First-principles data

| Crystal | Space group | Case | Method | Result |
|---|---|---|---|---|
| TiWAl10 | #149 | +1% (0001) biaxial strain | SCAN+rVV10 | density of electronic states g(E) within roughly 0.4 eV on either side of the Fermi level 0.355 states/eV per atom; degree of spin polarisation around E_F -29.67 % |
| PdGe2 | #64 | - | DFT-HSE06 | density of electronic states g(E) within roughly 0.4 eV on either side of the Fermi level 0.295 states/eV per atom |
| RuIrNi4Al2C | #123 | - | DFT-PBEsol | density of electronic states g(E) within roughly 0.4 eV on either side of the Fermi level 0.640 states/eV per atom |
| VFe5S8 | #6 | -2.4% (001) biaxial strain | DFT-r2SCAN | density of electronic states g(E) within roughly 0.4 eV on either side of the Fermi level 0.626 states/eV per atom; energy difference ΔE with respect to the unstrained lattice 10.00 meV/atom; direction-averaged in-plane stress σ_ip (positive for tension) -4.311 GPa |
| V2S5 | #11 | - | r²SCAN+D3(BJ) | density of electronic states g(E) within roughly 0.4 eV on either side of the Fermi level 0.172 states/eV per atom |
| NbW3S4Se4 | #187 | - | r²SCAN+rVV10 | density of electronic states g(E) within roughly 0.4 eV on either side of the Fermi level 0.208 states/eV per atom |
| VMo2PtSe8 | #10 | - | SOGGA | density of electronic states g(E) within roughly 0.4 eV on either side of the Fermi level 0.578 states/eV per atom; degree of spin polarisation around E_F 26.65 %; largest on-site spin moment 1.322 Bohr magnetons |
| Pd7Ge4 | Imm2 | - | DFT-PBEsol | density of electronic states g(E) within roughly 0.4 eV on either side of the Fermi level 0.336 states/eV per atom |
| Ca3TiN3 | #63 | - | DFT-r2SCAN | density of electronic states g(E) within roughly 0.4 eV on either side of the Fermi level 0.200 states/eV per atom |
| FeNi9Zn2 | P4/mmm | at 2.5 GPa | DFT-r2SCAN | density of electronic states g(E) within roughly 0.4 eV on either side of the Fermi level 0.740 states/eV per atom; degree of spin polarisation around E_F -50.90 %; largest on-site spin moment 3.105 Bohr magnetons |
| Hf2MnPt9 | P4/mmm | spins alternating (110) planes | DFT-PBEsol | density of electronic states g(E) within roughly 0.4 eV on either side of the Fermi level 0.541 states/eV per atom; largest on-site spin moment 3.970 Bohr magnetons; total energy relative to the ferromagnetically initialized calculation 42.94 meV per Mn atom |
| HgPbF6 | #147 | - | WC | density of electronic states g(E) within roughly 0.4 eV on either side of the Fermi level 0.163 states/eV per atom |
| CdFe3N4 | Pc | - | DFT-PBEsol | density of electronic states g(E) within roughly 0.4 eV on either side of the Fermi level 0.660 states/eV per atom |
| Hf9Pd11 | I4/m | on the lattice of Hf9Ni11 | DFT-r2SCAN | density of electronic states g(E) within roughly 0.4 eV on either side of the Fermi level 0.631 states/eV per atom |
| CoPtAgAl3 | I4/mmm | on the lattice of CoNiAgAl3 | DFT-PBEsol | density of electronic states g(E) within roughly 0.4 eV on either side of the Fermi level 0.390 states/eV per atom; degree of spin polarisation around E_F -10.72 %; largest on-site spin moment 0.663 Bohr magnetons |
| Co2PdPtNi8 | #12 | - | DFT (LDA) | density of electronic states g(E) within roughly 0.4 eV on either side of the Fermi level 1.441 states/eV per atom; degree of spin polarisation around E_F -62.96 %; largest on-site spin moment 1.709 Bohr magnetons |